Computed values

| Crystal | Space group | System | Theory | Result |
|---|---|---|---|---|
| TaVMoP3 | Cm | - | PBEsol | lowest zone-center optical phonon frequency (negative if imaginary) 144.4 cm^-1; electron-phonon coupling strength λ 0.230; mean free path le of conduction electrons at 300 K 8.306 nm |
| D019 Ir3Mo | - | +1.2% (11-20) biaxial strain | r2SCAN | lowest zone-center optical phonon frequency (negative if imaginary) 97.41 cm^-1 |
| PtV | #123 | +1% (001) biaxial strain | PBEsol | lowest zone-center optical phonon frequency (negative if imaginary) 172.3 cm^-1 |
| Pb2AgBr5 | #15 | under 0.5 GPa pressure | r2SCAN | lowest zone-center optical phonon frequency (negative if imaginary) 22.84 cm^-1; direction-averaged optical dielectric constant 5.538; n∞ (orientational average) 2.353 |
| ordered Mg0.25Cd0.75Se | #12 | - | r2SCAN | lowest zone-center optical phonon frequency (negative if imaginary) 42.92 cm^-1 |
| ZnNiPtHf | #216 | +1% (111) biaxial strain | PET-OMat-S (machine-learned potential) | lowest zone-center optical phonon frequency (negative if imaginary) 87.60 cm^-1 |
| Ti2AlC | R-3m | -1.5% biaxial strain in the (11-20) plane, other dimensions held | r2SCAN | lowest zone-center optical phonon frequency (negative if imaginary) 192.7 cm^-1 |
| Al2CuAgTe4 | #82 | - | PBEsol | lowest zone-center optical phonon frequency (negative if imaginary) 43.10 cm^-1 |